Relaxed structures from a DFT study of the aqueous cleavage of the Si-N bond of Si(CH3)(NH2)2-NHSiH3 (a cluster model of SiCN) by two HF; 3 further explicit waters, its parts already together

They can include metastable forms and fragments. Learned potentials proposed many of the starting structures.

The reactants' complex (1 C, 2 F, 19 H, 3 N, 3 O and 2 Si atoms, singlet), relaxed in B3LYP-D4 in a continuum of water:
30
pbc="F F F"
C -1.421 -2.024 -0.602
Si -0.282 -0.862 0.233
N 1.028 -0.359 -0.908
N -1.096 0.728 0.508
N 0.406 -1.381 1.687
Si 0.328 -2.91 2.522
F 2.313 1.715 -0.061
F -1.5 2.079 -1.655
O 0.844 2.122 2.025
O 0.791 3.476 -1.416
O -0.264 0.501 -3.283
H -0.895 -2.949 -0.883
H -2.266 -2.285 0.053
H -1.816 -1.555 -1.517
H 1.696 -1.124 -1.066
H 1.604 0.491 -0.558
H -0.5 1.346 1.115
H -1.99 0.611 1.002
H 0.983 -0.679 2.161
H 1.677 -3.519 2.632
H -0.212 -2.726 3.891
H -0.56 -3.799 1.742
H 0.693 3.071 2.141
H -1.305 1.287 -0.397
H -0.879 -0.176 -3.603
H 1.495 2.046 1.271
H -0.064 2.993 -1.512
H 0.639 -0.095 -1.848
H 1.375 2.846 -0.932
H -0.821 1.13 -2.741

The products' complex (1 C, 2 F, 19 H, 3 N, 3 O and 2 Si atoms, singlet), relaxed in B3LYP-D4 in a continuum of water:
30
pbc="F F F"
C -1.169 2.474 -1.506
Si -1.048 0.705 -0.933
N -2.194 0.031 -2.41
N -0.101 1.164 0.7
N 0.205 -1.313 2.352
Si -0.964 -2.514 1.907
F -2.254 0.149 0.053
F 2.504 -0.416 -0.643
O 0.107 -0.333 -1.457
O 2.716 2.049 0.098
O 3.03 -1.968 1.357
H -1.413 2.57 -2.575
H -0.227 3.011 -1.316
H -1.96 2.987 -0.932
H -1.762 0.181 -3.327
H -3.113 0.484 -2.437
H 0.039 0.324 1.304
H 0.826 1.587 0.533
H 2.841 -1.396 0.56
H -0.775 -3.84 2.565
H -0.88 -2.728 0.443
H -2.311 -2.019 2.279
H 0.163 -0.984 3.319
H -2.366 -0.977 -2.329
H 1.04 -0.355 -1.077
H 2.721 1.108 -0.234
H -0.633 1.838 1.259
H 2.774 2.599 -0.698
H 3.023 -2.877 1.022
H 1.182 -1.538 2.122

An intermediate (1 C, 2 F, 19 H, 3 N, 3 O and 2 Si atoms, singlet), relaxed in B3LYP-D4 in a continuum of water:
30
pbc="F F F"
C 2.252 0.207 -2.09
Si 0.936 0.001 -0.788
N 2.152 0.736 0.621
N -0.098 1.528 -0.496
N 0.667 -1.386 0.197
Si -0.376 -2.73 -0.139
F -0.303 -0.53 -1.889
F -1.466 1.328 1.739
O -3.043 0.126 -1.866
O 0.645 0.775 3.12
O -3.501 -0.003 0.876
H 3.225 -0.167 -1.733
H 2.38 1.278 -2.323
H 1.994 -0.315 -3.022
H 2.962 0.119 0.746
H 2.539 1.656 0.385
H -0.663 1.455 0.409
H -3.363 -0.929 1.124
H 0.806 1.504 3.736
H -0.064 -3.396 -1.429
H -0.158 -3.713 0.955
H -1.816 -2.371 -0.149
H 1.7 0.822 1.554
H -2.714 0.486 1.253
H 1.184 -1.469 1.071
H -2.114 -0.157 -1.945
H -0.209 1.003 2.656
H -3.224 0.075 -0.898
H -0.778 1.673 -1.249
H 0.448 2.394 -0.426

An intermediate (1 C, 2 F, 19 H, 3 N, 3 O and 2 Si atoms, singlet), relaxed in B3LYP-D4 in a continuum of water:
30
pbc="F F F"
C 1.005 2.341 1.529
Si 0.687 1.19 0.084
N -1.249 0.927 0.744
N -0.038 1.812 -1.396
N 0.922 -0.537 0.35
Si 2.486 -1.297 0.303
F 2.264 1.298 -0.627
F -2.463 -2.557 -0.027
O -0.655 -1.996 -1.464
O -1.227 -1.733 2.297
O -1.065 -0.023 -3.205
H 0.781 1.838 2.484
H 2.05 2.684 1.561
H 0.356 3.23 1.468
H -1.294 0.438 1.643
H -1.737 1.819 0.866
H 0.607 2.343 -1.98
H -0.896 2.355 -1.298
H 0.306 -0.957 1.054
H 2.997 -1.425 -1.083
H 3.525 -0.623 1.125
H 2.306 -2.668 0.851
H -0.907 -1.341 -2.175
H -1.808 0.372 0.089
H -1.681 -2.301 -0.697
H -0.038 -1.477 -0.876
H -0.85 -2.5 2.751
H -1.71 -2.105 1.528
H -0.688 0.65 -2.559
H -1.986 0.245 -3.34

An intermediate (1 C, 2 F, 19 H, 3 N, 3 O and 2 Si atoms, singlet), relaxed in B3LYP-D4 in a continuum of water:
30
pbc="F F F"
C -1.984 0.043 0.112
Si -0.205 0.419 -0.488
N -0.566 -0.196 -2.352
N 0.308 1.3 1.19
N 0.496 -1.203 -0.005
Si 2.059 -1.754 -0.494
F -0.703 2.018 -1.075
F 1.379 0.87 -1.05
O 0.588 -1.576 2.792
O 0.474 3.138 -3.24
O -1.215 0.287 3.663
H -1.981 -0.654 0.966
H -2.504 0.958 0.438
H -2.604 -0.417 -0.676
H 0.271 -0.148 -2.94
H -0.893 -1.165 -2.381
H 0.27 2.318 1.089
H 1.267 1.068 1.462
H -0.206 -1.945 -0.023
H 3.143 -0.998 0.182
H 2.327 -1.71 -1.96
H 2.193 -3.183 -0.087
H -1.282 0.374 -2.81
H 0.088 2.724 -2.437
H 0.565 -1.432 1.803
H 0.37 -2.512 2.914
H 1.356 2.744 -3.312
H -2.086 0.046 3.314
H -0.628 -0.469 3.414
H -0.295 1.055 1.989

An intermediate (1 C, 2 F, 19 H, 3 N, 3 O and 2 Si atoms, singlet), relaxed in B3LYP-D4 in a continuum of water:
30
pbc="F F F"
C -1.023 -0.28 -2.613
Si 0.039 0.665 -1.348
N -1.454 0.775 -0.059
N 1.128 1.526 0.047
N 0.609 -1.034 -0.474
Si 2.147 -1.776 -1.017
F 1.466 0.652 -2.296
F -0.374 2.24 -1.856
O -0.798 1.893 2.736
O 0.571 -0.272 2.17
O -1.697 -1.574 1.904
H -1.492 0.406 -3.337
H -0.41 -0.994 -3.188
H -1.832 -0.859 -2.138
H -2.278 1.119 -0.559
H -1.313 1.409 0.742
H -2.315 -1.256 2.577
H 0.808 2.48 0.234
H -0.15 -1.713 -0.605
H 2.32 -3.028 -0.241
H 3.246 -0.845 -0.701
H 2.067 -2.097 -2.454
H -1.719 -0.126 0.366
H 1.215 -0.617 2.804
H 0.654 -0.881 0.576
H -1.551 1.645 3.291
H 1.11 1.006 0.951
H -0.257 1.045 2.629
H -0.822 -1.111 2.108
H 2.104 1.604 -0.249

An intermediate (1 C, 2 F, 19 H, 3 N, 3 O and 2 Si atoms, singlet), relaxed in B3LYP-D4 in a continuum of water:
30
pbc="F F F"
C -2.176 -2.291 -0.125
Si -0.661 -1.126 -0.138
N -1.463 0.407 -0.708
N 0.519 -2.661 0.462
N 1.112 -0.037 0.022
Si 2.1 0.164 -1.458
F -0.106 -1.511 -1.72
F -0.809 -0.701 1.537
O -0.346 2.831 -1.107
O 1.119 3.276 1.121
O -0.153 1.596 2.957
H -3.062 -1.759 0.26
H -2.049 -3.19 0.501
H -2.422 -2.635 -1.144
H -1.908 0.247 -1.614
H -2.226 0.66 -0.075
H 0.388 -2.852 1.459
H 1.528 -2.568 0.311
H 1.695 -0.404 0.783
H 3.189 1.122 -1.142
H 2.694 -1.147 -1.79
H 1.276 0.71 -2.549
H -0.766 1.907 -0.959
H 0.607 3.159 0.276
H 0.815 0.881 0.368
H -1.094 3.446 -1.156
H 2.03 3.029 0.901
H -0.391 0.793 2.455
H 0.319 2.165 2.309
H 0.24 -3.51 -0.037
